Simulation summary

formula  system  method  remark  intensity-weighted mean harmonic frequency [cm⁻¹]
α-cristobalite SiO2(101) with a single-silanol density of 4.9 nm⁻²  band of the O-H stretch of weakly hydrogen-bonded OH bonded to Si (2 modes per cell) at the reacting site before the step O-HfCl3* + HCOOH → O-HfCl2(O2CH)* + HCl (earlier: HfCl4 binds at O-H and loses Cl as HCl), 1.6 nm² surface cell  rev-vdW-DF2  such values missed their lab check in r2SCAN+rVV10  3644